Computed values

We ran HISS on the Si vacancy (V_Si) near the SiO2/4H-SiC(1-100) interface (at a depth of 5.6 Å in the 4H-SiC from interface 2, site bound to 4 C) (remark: one site in one model; shallow levels aren't counted; the defect moves or rebonds away from this site) and found that its stable charge state at the VBM of 4H-SiC is 2 e and its thermodynamically stable charge state with the Fermi level at the 4H-SiC CBM is -3 e.